| Compound | System | Method | Remark | Result |
|---|---|---|---|---|
| H-elimination step cyclo[C(CHCH₂)CH(O)CHCHCH]* → cyclo[C(CHCH)CH(O)CHCHCH]* + H* on an Rh(100) slab | - | RPBE//rev-vdW-DF2 | - | barrier height from the adsorbed reactant to the transition state 0.71 eV |
| elementary step Al(CH₂CHCH₂)(CH₃)₂* + * → Al(CH₂CHCH₂)(CH₃)* + CH₃* on Al-terminated Ni₂Al₃(101̄1) | - | RPBE//rev-vdW-DF2 | - | barrier height from the adsorbed reactant to the transition state 0.40 eV; TS energy vs. gas-phase reactant -0.69 eV |
| surface reaction SiH₄* → SiH₃* + H* over MnP-structured RhSi(011), Si-terminated, axes b < a < c, with a preadsorbed Cl density of 8.8 per nm² | 1.58 nm² surface supercell | rev-vdW-DF2 | this method missed its lab check on clean surfaces' barriers; the saddle is mainly another motion than the bond's breaking | barrier height from the adsorbed reactant to the transition state 0.30 eV; reverse activation barrier from the separately adsorbed products 1.35 eV |
| surface reaction SiH₂Cl₂(ads) → SiH₂Cl(ads) + Cl(ads) on Ni/Si-terminated NiSi(111) initially covered with CH₂CHCH₂ at 1.7 per nm² | 1.16 nm² surface supercell | rev-vdW-DF2 | this method missed its lab check on clean surfaces' barriers; the saddle is mainly another motion than the bond's breaking | barrier height from the adsorbed reactant to the transition state 0.06 eV; reverse activation barrier from the separately adsorbed products 1.47 eV |